Computed values

Within r2SCAN, an O atom (bonded to 1 In and 3 Zn; 3.91 Å from the defect) at interstitial H (charge +1; as a hydroxyl; nearest metals Zn at 2.4 Å, Zn at 2.4 Å, Zn at 2.4 Å, Zn at 2.5 Å and Zn at 2.5 Å) in non-crystalline In-Zn oxide of metal composition In:Zn = 1:5 (remark: not checked against measurements; a learned potential made the glass; without the cell's charged background, about 0.2 eV higher per unit of positive charge; with the core hole its sign may differ) is found to have an O 1s binding energy shift in the initial-state approximation, relative to the O mean in the pristine film of 0.70 eV and an initial-state O 1s core-level binding energy shift relative to the same atom in the defect-free structure of 0.12 eV.
An O atom (neighbours Ga at 1.85 Å (which has 4 O), Zn at 1.91 Å (3 O), Zn at 2.06 Å (4 O), Zn at 2.08 Å (3 O); 3.04 Å from the defect) at an O vacancy (charge 0; the missing O was bonded to 1 Ga and 3 Zn; nearest metals Ga at 1.6 Å, Zn at 1.7 Å, Zn at 2.5 Å, Zn at 2.6 Å and Zn at 3.7 Å) in low-density amorphous InGaZnO4 (5.24 g/cm³) was studied in r2SCAN (remark: not checked against measurements; a learned potential made the glass; with the core hole its sign may differ), where its O 1s binding energy shift in the initial-state approximation, relative to the O mean in the pristine film equals 0.58 eV and its initial-state O 1s core-level binding energy shift relative to the same atom in the defect-free structure equals 0.57 eV.
An O atom (bonded to 1 Ga and 2 Zn; 3.34 Å from the defect) at an O vacancy (charge +2; the missing O was bonded to 1 In, 1 Ga and 2 Zn; nearest metals Zn at 2.0 Å, Zn at 2.3 Å, In at 2.6 Å, Ga at 2.9 Å and Ga at 3.2 Å) in amorphous In-Ga-Zn oxide (In:Ga:Zn = 5:1:3) was studied in r2SCAN (remark: not checked against measurements; a learned potential made the glass; includes a lasting rearrangement of the glass; without the cell's charged background, about 0.2 eV higher per unit of positive charge; with the core hole its sign may differ), where its O 1s binding energy shift in the initial-state approximation, relative to the O mean in the pristine film equals -0.26 eV and its initial-state O 1s core-level binding energy shift relative to the same atom in the defect-free structure equals -0.06 eV.
An O atom (bonded to 2 Ga and 2 Zn; 3.19 Å from the defect) at an O vacancy (charge 0; the missing O was bonded to 2 Ga and 1 Zn; nearest metals Ga at 1.4 Å, Ga at 1.5 Å, Zn at 2.1 Å, Ga at 2.8 Å and Ga at 3.7 Å) in amorphous InGaZnO_x (In/Ga/Zn molar ratio 2/1/1) was studied in r2SCAN (remark: not checked against measurements; a learned potential made the glass; with the core hole its sign may differ), where its O 1s binding energy shift in the initial-state approximation, relative to the O mean in the pristine film equals 0.29 eV and its initial-state O 1s core-level binding energy shift relative to the same atom in the defect-free structure equals -0.20 eV.
Within r2SCAN, an O atom (bonded to 2 In, 1 Ga and 1 Zn; 3.52 Å from the defect) at an O vacancy holding one H (charge -1; as H on metal; the missing O was bonded to 2 In and 2 Zn; nearest metals Zn at 1.6 Å, In at 1.9 Å, Zn at 2.3 Å, In at 2.8 Å and Zn at 3.5 Å) in amorphous InGaZnO_x (In/Ga/Zn molar ratio 1/1/2) (remark: not checked against measurements; a learned potential made the glass; metals trap two of the electrons, and in HSE06 such forms are almost never as stable as charge +1; without the cell's charged background, about 0.2 eV higher per unit of positive charge; with the core hole its sign may differ) is found to have an O 1s binding energy shift in the initial-state approximation, relative to the O mean in the pristine film of 0.23 eV and an initial-state O 1s core-level binding energy shift relative to the same atom in the defect-free structure of 0.04 eV.
Within r2SCAN, an O atom (bonded to 2 In and 1 Ga; 2.39 Å from the defect) at an O vacancy holding two H (charge 0; as two H on metals; the missing O was bonded to 3 In and 1 Ga; nearest metals In at 2.2 Å, In at 2.2 Å, In at 2.2 Å, Ga at 2.3 Å and In at 3.1 Å) in amorphous InGaZnO_x (In/Ga/Zn molar ratio 4/1/1) (remark: not checked against measurements; a learned potential made the glass; with the core hole its sign may differ) is found to have an O 1s binding energy shift in the initial-state approximation, relative to the O mean in the pristine film of 0.06 eV and an initial-state O 1s core-level binding energy shift relative to the same atom in the defect-free structure of 0.30 eV.
An O atom (bonded to 2 In and 2 Zn; 3.27 Å from the defect) at interstitial H (charge -1; as H on metal; nearest metals In at 1.7 Å, In at 2.2 Å, Zn at 2.3 Å, Zn at 3.4 Å and In at 3.5 Å) in amorphous In-Ga-Zn oxide (In:Ga:Zn = 10:1:1) was studied in r2SCAN (remark: not checked against measurements; a learned potential made the glass; usually not the lowest form at this charge; includes a lasting rearrangement of the glass; without the cell's charged background, about 0.2 eV higher per unit of positive charge; with the core hole its sign may differ), where its O 1s binding energy shift in the initial-state approximation, relative to the O mean in the pristine film equals 0.34 eV and its initial-state O 1s core-level binding energy shift relative to the same atom in the defect-free structure equals 0.16 eV.
Within r2SCAN, an O atom (bonded to 2 In and 1 Ga; 2.20 Å from the defect) at interstitial H (charge -1; as H on metal; nearest metals Ga at 1.8 Å, In at 1.9 Å, Ga at 2.8 Å, In at 3.1 Å and In at 3.3 Å) in amorphous In-Ga-Zn oxide (In:Ga:Zn = 2:2:1) (remark: not checked against measurements; a learned potential made the glass; usually not the lowest form at this charge; without the cell's charged background, about 0.2 eV higher per unit of positive charge; with the core hole its sign may differ) is found to have an O 1s binding energy shift in the initial-state approximation, relative to the O mean in the pristine film of -0.31 eV and an initial-state O 1s core-level binding energy shift relative to the same atom in the defect-free structure of -0.12 eV.
Within r2SCAN, an O atom (bonded to 4 In; to 3 In without the defect; 2.69 Å from the defect) at an O vacancy holding one H (charge -1; as H on metal; the missing O was bonded to 3 In; nearest metals In at 1.7 Å, In at 2.1 Å, In at 2.3 Å, Ga at 3.0 Å and Zn at 3.1 Å) in amorphous In-Ga-Zn oxide (In:Ga:Zn = 4:2:3) (remark: not checked against measurements; a learned potential made the glass; it may ionize in a larger cell; metals trap two of the electrons, and in HSE06 such forms are almost never as stable as charge +1; without the cell's charged background, about 0.2 eV higher per unit of positive charge; with the core hole its sign may differ) is found to have an O 1s binding energy shift in the initial-state approximation, relative to the O mean in the pristine film of -0.06 eV and an initial-state O 1s core-level binding energy shift relative to the same atom in the defect-free structure of 0.54 eV.
Within PBEsol on HSE06 geometries, the model's only O atom bonded to two Hf, one Ga and one In in the amorphous HfO2 in a stack of amorphous HfO2 on amorphous InGaZnO4 (remark: atoms' shifts narrowly missed their lab check; one small model of the interface; the band offset between the layers probably has the wrong sign) is found to have an O 1s binding energy shift in the initial-state approximation, relative to the average binding energy in the interior of the amorphous InGaZnO4 of -0.34 eV.
Within r2SCAN, an O atom (bonded to 1 In, 1 Ga and 2 Zn; 3.98 Å from the defect) at interstitial H (charge -1; as H on metal; nearest metals In at 1.8 Å, In at 2.0 Å, In at 3.0 Å, Ga at 3.0 Å and Zn at 3.2 Å) in amorphous InGaZnO_x (In/Ga/Zn molar ratio 2/1/2) (remark: not checked against measurements; a learned potential made the glass; usually not the lowest form at this charge; without the cell's charged background, about 0.2 eV higher per unit of positive charge; with the core hole its sign may differ) is found to have an O 1s binding energy shift in the initial-state approximation, relative to the O mean in the pristine film of -0.02 eV and an initial-state O 1s core-level binding energy shift relative to the same atom in the defect-free structure of -0.08 eV.
Within r2SCAN, an O atom (bonded to 4 In; 2.74 Å from the defect) at an O vacancy holding two H (charge 0; as two H on metals; the missing O was bonded to 4 In; nearest metals In at 1.8 Å, In at 2.4 Å, In at 2.5 Å, In at 3.1 Å and In at 3.7 Å) in amorphous In2O3 (remark: not checked against measurements; a learned potential made the glass; with the core hole its sign may differ) is found to have an O 1s binding energy shift in the initial-state approximation, relative to the O mean in the pristine film of -0.28 eV and an initial-state O 1s core-level binding energy shift relative to the same atom in the defect-free structure of -0.35 eV.
Within r2SCAN, an O atom (bonded to 2 Ga and 1 Zn; 3.14 Å from the defect) at interstitial H (charge +1; as a hydroxyl; nearest metals Ga at 2.4 Å, Ga at 2.7 Å, In at 2.7 Å, Zn at 2.8 Å and Ga at 2.9 Å) in amorphous InGaZnO_x (In/Ga/Zn molar ratio 2/3/1) (remark: not checked against measurements; a learned potential made the glass; without the cell's charged background, about 0.2 eV higher per unit of positive charge; with the core hole its sign may differ) is found to have an O 1s binding energy shift in the initial-state approximation, relative to the O mean in the pristine film of -0.30 eV and an initial-state O 1s core-level binding energy shift relative to the same atom in the defect-free structure of 0.26 eV.
Within r2SCAN, an O atom (bonded to 1 In and 3 Ga; 3.99 Å from the defect) at an O vacancy (charge 0; the missing O was bonded to 3 Ga; nearest metals Ga at 1.4 Å, Ga at 1.6 Å, Ga at 2.1 Å, Ga at 2.8 Å and Ga at 3.4 Å) in amorphous In-Ga-Zn oxide (In:Ga:Zn = 1:4:1) (remark: not checked against measurements; a learned potential made the glass; with the core hole its sign may differ) is found to have an O 1s binding energy shift in the initial-state approximation, relative to the O mean in the pristine film of 0.31 eV and an initial-state O 1s core-level binding energy shift relative to the same atom in the defect-free structure of 0.20 eV.
An O atom (bonded to 2 Ga and 1 Zn; to 1 Ga and 2 Zn without the defect; 2.02 Å from the defect) at an O vacancy (charge 0; the missing O was bonded to 3 Ga; nearest metals Ga at 1.4 Å, Ga at 1.7 Å, Ga at 1.9 Å, Zn at 3.5 Å and Zn at 3.5 Å) in amorphous In-Ga-Zn oxide (In:Ga:Zn = 1:3:2) was studied in r2SCAN (remark: not checked against measurements; a learned potential made the glass; with the core hole its sign may differ), where its O 1s binding energy shift in the initial-state approximation, relative to the O mean in the pristine film equals -0.14 eV and its initial-state O 1s core-level binding energy shift relative to the same atom in the defect-free structure equals 0.33 eV.
An O atom (bonded to 3 In and 1 Zn; 3.78 Å from the defect) at an O vacancy holding one H (charge +1; as H on metal; the missing O was bonded to 1 In and 3 Zn; nearest metals Zn at 1.9 Å, In at 1.9 Å, Zn at 2.1 Å, Zn at 2.6 Å and Zn at 3.3 Å) in non-crystalline In-Zn oxide of metal composition In:Zn = 1:1 was studied in r2SCAN (remark: not checked against measurements; a learned potential made the glass; without the cell's charged background, about 0.2 eV higher per unit of positive charge; with the core hole its sign may differ), where its O 1s binding energy shift in the initial-state approximation, relative to the O mean in the pristine film equals -0.48 eV and its initial-state O 1s core-level binding energy shift relative to the same atom in the defect-free structure equals 0.01 eV.
An O atom (bonded to 2 In and 1 Ga; 3.22 Å from the defect) at an O vacancy (charge 0; the missing O was bonded to 1 In, 2 Ga and 1 Zn; nearest metals Ga at 1.6 Å, In at 1.7 Å, Ga at 2.5 Å, Zn at 2.6 Å and In at 3.8 Å) in amorphous InGaZnO_x (In/Ga/Zn molar ratio 1/2/1) was studied in r2SCAN (remark: not checked against measurements; a learned potential made the glass; with the core hole its sign may differ), where its O 1s binding energy shift in the initial-state approximation, relative to the O mean in the pristine film equals -0.32 eV and its initial-state O 1s core-level binding energy shift relative to the same atom in the defect-free structure equals 0.05 eV.
Within r2SCAN, an O atom (bonded to 3 Ga; 2.70 Å from the defect) at an O vacancy holding one H (charge +1; as H on metal; the missing O was bonded to 3 Ga; nearest metals Ga at 1.7 Å, Ga at 1.9 Å, Ga at 2.1 Å, Ga at 3.3 Å and Ga at 3.4 Å) in glassy Ga2O3 (remark: not checked against measurements; a learned potential made the glass; without the cell's charged background, about 0.2 eV higher per unit of positive charge; with the core hole its sign may differ) is found to have an O 1s binding energy shift in the initial-state approximation, relative to the O mean in the pristine film of 0.18 eV and an initial-state O 1s core-level binding energy shift relative to the same atom in the defect-free structure of -0.26 eV.
Within r2SCAN, an O atom (neighbours Ga at 1.89 Å (which has 4 O), Zn at 2.04 Å (4 O), In at 2.13 Å (6 O), In at 2.44 Å (6 O)) in amorphous InGaZnO_x (In/Ga/Zn molar ratio 5/1/6) (no defects, quench #1) (remark: not checked against measurements; a learned potential made the glass) is found to have an O 1s binding energy shift in the initial-state approximation, relative to the O mean in the pristine film of 0.40 eV.
Within r2SCAN, an O atom (bonded to 2 In and 2 Zn; 2.78 Å from the defect) at an O vacancy holding one H (charge +1; as H on metal; the missing O was bonded to 1 In and 3 Zn; nearest metals Zn at 1.9 Å, Zn at 1.9 Å, Zn at 1.9 Å, In at 2.4 Å and Zn at 3.4 Å) in amorphous InGaZnO_x (In/Ga/Zn molar ratio 1/1/4) (remark: not checked against measurements; a learned potential made the glass; without the cell's charged background, about 0.2 eV higher per unit of positive charge; with the core hole its sign may differ) is found to have an O 1s binding energy shift in the initial-state approximation, relative to the O mean in the pristine film of 0.51 eV and an initial-state O 1s core-level binding energy shift relative to the same atom in the defect-free structure of 0.47 eV.
Within r2SCAN, an O atom (bonded to 4 Zn; 2.92 Å from the defect) at an O vacancy holding one H (charge -1; as H on metal; the missing O was bonded to 4 Zn; nearest metals Zn at 1.4 Å, Zn at 1.6 Å, Zn at 1.8 Å, Zn at 2.2 Å and Zn at 3.6 Å) in non-crystalline Ga-Zn oxide of metal composition Ga:Zn = 1:5 (remark: not checked against measurements; a learned potential made the glass; metals trap two of the electrons, and in HSE06 such forms are almost never as stable as charge +1; without the cell's charged background, about 0.2 eV higher per unit of positive charge; with the core hole its sign may differ) is found to have an O 1s binding energy shift in the initial-state approximation, relative to the O mean in the pristine film of 0.24 eV and an initial-state O 1s core-level binding energy shift relative to the same atom in the defect-free structure of 0.07 eV.